Computed values

Within ωB97M-V/SMD//B3LYP-D4, the aqueous cleavage of the Si-O bond of SiF3-OSi(OSiH3)3 (a cluster model of SiO2) by H3PO4 (3 further explicit waters, etchant at 1 mol/L, associative path) (remark: this method missed its lab check) is found to have an electronic energy of the product complex relative to the separated reactants of -52.2 kJ/mol.
Within ωB97M-V/SMD//B3LYP-D4, aqueous-phase scission of the silicon–oxygen bond in Si(OSiH3)2F-OSiH3 (a molecular model for SiO2) by the NH2O⁻ ion (explicit solvation by 3 further H2O, 1 mol dm⁻³ etchant, by an associative mechanism) (remark: this method missed its lab check) is found to have an electronic energy of the product complex relative to the separated reactants of -108.9 kJ/mol.
Within ωB97M-V/SMD//B3LYP-D4, the aqueous cleavage of the Si-O bond of Si(OH)3-OSiH3 (a cluster model of SiO2) by HF (6 further explicit waters, etchant at 1 mol/L, associative path) (remark: this method missed its lab check) is found to have an electronic energy of the product complex relative to the separated reactants of -59.5 kJ/mol.
the Si–Ge bond-breaking step for Si(OSiH3)(GeH3)2-GeH3 + OH⁻ in aqueous solution (cluster model of the SiGe underlying the native oxide) (explicit solvation by 3 further H2O, 1 mol dm⁻³ etchant, by an associative mechanism) was studied in ωB97M-V/SMD//B3LYP-D4 (remark: this method missed its lab check), where its electronic energy of the product complex relative to the separated reactants equals -147.1 kJ/mol.
Within ωB97M-V/SMD//B3LYP-D4, Si–Si bond breaking by F⁻ attack on Si(OH)2F-SiH3 in water (cluster model for Si) (explicit solvation by 3 further H2O, 1 mol dm⁻³ etchant, by an associative mechanism) (remark: this method missed its lab check) is found to have an electronic energy of the product complex relative to the separated reactants of -186.6 kJ/mol.
Within ωB97M-V/SMD//B3LYP-D4, the OH⁻-induced splitting of the Si–Si linkage in Si(SiH3)(OH)2-SiH3 (a molecular model of silicon) in water with N(CH3)4⁺ present (3 more waters included explicitly, 1 mol dm⁻³ etchant with its components already associated, proceeds associatively) (remark: this method missed its lab check) is found to have an electronic energy of the product complex relative to the separated reactants of -189.9 kJ/mol.
the aqueous cleavage of the Si-N bond of Si(NH2)2-NH in the ring Si(NH2)2NH(SiH2NH) (a cluster model of silicon nitride) by water (associative pathway in pure water, 3 extra explicit H2O) was studied in ωB97M-V/SMD//B3LYP-D4 (remark: this method missed its lab check), where its electronic energy of the product complex relative to the separated reactants equals -173.6 kJ/mol.
Within ωB97M-V/SMD//B3LYP-D4, Si–Si bond breaking by F⁻ attack on Si(OH)3-SiH3 in water (cluster model for Si) (explicit solvation by 3 further H2O, 1 mol dm⁻³ etchant, by an associative mechanism) (remark: this method missed its lab check) is found to have an electronic energy of the product complex relative to the separated reactants of -148.4 kJ/mol.
Within ωB97M-V/SMD//B3LYP-D4, the reaction of HF with YF2(H2O)–OY(OH)2(H2O) (model compound for Y2O3) that cleaves the Y–O linkage in aqueous solution (with 3 extra explicit water molecules and 1 M etchant, route where the new group first attaches to the metal) (remark: this method missed its lab check; includes the metal's uptake of water; the metal may hold too few waters; forms with a further bridge, which can be much lower, were left out) is found to have an electronic energy of the product complex relative to the separated reactants of -164.4 kJ/mol.
the reaction of H3PO4 with GeCl(OH)2–OGeH3 (model compound for GeO2) that cleaves the Ge–O linkage in aqueous solution (explicit solvation by 3 further H2O, 1 mol dm⁻³ etchant, by an associative mechanism) was studied in ωB97M-V/SMD//B3LYP-D4 (remark: this method missed its lab check), where its electronic energy of the product complex relative to the separated reactants equals -36.0 kJ/mol.
Within ωB97M-V/SMD//B3LYP-D4, F⁻-induced Si–Ge bond scission in the SiGe model cluster Si(GeH3)F2-GeH3 in water (explicit solvation by 3 further H2O, 1 mol dm⁻³ etchant, by an associative mechanism) (remark: this method missed its lab check) is found to have an electronic energy of the product complex relative to the separated reactants of -176.2 kJ/mol.